{"compound": "clean Ir(111)", "system": "O atom (bonded to W, and to Ir of the surface) of intact adsorbed WOCl4, surface concentration Γ = 0.98 nm⁻²", "method": "r2SCAN+rVV10", "remark": "partly dissociated, with a bond stretched by over 18%; at best metastable, as a reacted form is lower", "bond length O-W [Å]": 1.77, "bond length O-Ir (to the surface) [Å]": 2.08, "height above the adsorbate-free surface's top heavy atom [Å]": 2.1}
{"compound": "clean Rh(111)", "system": "O atom (in Cl2OW; bonded to W, and to Rh of the surface) of reacted WOCl4 (split into Cl2OW (on Rh) and 2 × Cl (on Rh)), surface concentration Γ = 1.01 nm⁻²", "method": "r2SCAN+rVV10", "remark": "other products may be lower", "bond length O-W [Å]": 1.74, "bond length O-Rh (to the surface) [Å]": 2.20, "height above the adsorbate-free surface's top heavy atom [Å]": 2.2}